Simulation summary

bare Rh(111), surface Rh atom (bonded to H and 9 Rh, and to Si of the adsorbate; 0.1 Å above the adsorbate-free surface's top heavy atom) beside the adsorbed product of the step SiH2Cl* → SiH2* + Cl* (earlier: SiH2Cl2 dissociates at its bond to Cl), coverage 1.01 per nm² by PBEsol ΔSCF on r²SCAN+rVV10 geometries (remark: its lab check passed, but had no case like this; the product may have lower forms) => Rh 3d5/2 BE (vs. EF, one-point calibration to experiment) 307.03 eV, Rh 3d5/2 binding energy shift relative to the substrate peak -0.19 eV